Im-3m Li(111) on P6/mmm ZrB2(0001), fit 4 by r2SCAN+rVV10 → work of separation 4.48 J/m², shortest distance across 2.26 Å, contact potential -3.27 eV
orthorhombic perovskite YScO$_{3}$(001) covered by Nowotny–Juza LiZnP(110) by r2SCAN+rVV10 → work of separation 1.45 J/m², shortest distance across 1.93 Å, interface dipole 0.315 eV
P63/mmc Hf(0001) on C2/c SrGa4O7(100) by r2SCAN+rVV10 (remark: this method failed a lab check: work of separation) → work of separation 3.58 J/m²
interface between Ca(001) and Al-terminated V$_{2}$AlC(0001) by r2SCAN+rVV10 → work of separation 1.60 J/m², work of adhesion (at most twice the metal's surface energy) 1.10 J/m², contact angle 0 degrees, spacing 2.64 Å